Computed values

Task: estimate the DFT-LDA result for a sheet of 1T-HfS2 (space group P-3m1) (2 layers).
Answer: cleavage energy 0.3 J m-2

Task: estimate the DFT-LDA result for a 2D sheet of ZrSSe (space group P-3m1) (1 monolayer).
Answer: cleavage energy 0.2 J m-2